N_O-Cu_i in sapphire (Al2O3) (charge +2, spin 1, about C1 symmetry, nucleus: O with 1 Cu at 1.93 Å and 4 Al at 1.93 to 2.09 Å, 1.93 Å from the atom with the most spin, mean of 2 alike) was studied in hybrid DFT (HSE06), where its ¹⁷O A-tensor eigenvalue of smallest magnitude equals -10.0 MHz, its principal component of A(¹⁷O) with the second-largest magnitude equals -11.1 MHz, its oxygen-17 hyperfine interaction tensor eigenvalue farthest from zero equals -48.1 MHz and its core-polarization contribution to the ¹⁷O isotropic hyperfine coupling constant equals 10.1 MHz.
Within hybrid DFT (HSE06), C_Si-Li_i in alpha-quartz SiO2 (charge 0, spin 1/2, about C1 symmetry, nucleus: O with 1 C at 1.35 Å and 1 Si at 1.64 Å, 1.35 Å from the atom with the most spin) is found to have a ¹⁷O A-tensor eigenvalue of smallest magnitude of 9.92 MHz, a principal component of A(¹⁷O) with the second-largest magnitude of 11.0 MHz, an oxygen-17 hyperfine interaction tensor eigenvalue farthest from zero of -44.5 MHz and a core-polarization contribution to the ¹⁷O isotropic hyperfine coupling constant of 13.3 MHz.
Y on Zr's site in monoclinic ZrO2 (P21/c) (charge 0, spin 1/2, about C1 symmetry, nucleus: O with 2 Zr at 2.00 to 2.12 Å and 1 Y at 2.17 Å, 2.89 Å from the atom with the most spin) was studied in hybrid DFT (HSE06) (remark: a lower, rearranged state exists), where its ¹⁷O A-tensor eigenvalue of smallest magnitude equals -0.33 MHz, its principal component of A(¹⁷O) with the second-largest magnitude equals -0.63 MHz, its oxygen-17 hyperfine interaction tensor eigenvalue farthest from zero equals -16.3 MHz and its core-polarization contribution to the ¹⁷O isotropic hyperfine coupling constant equals 4.33 MHz.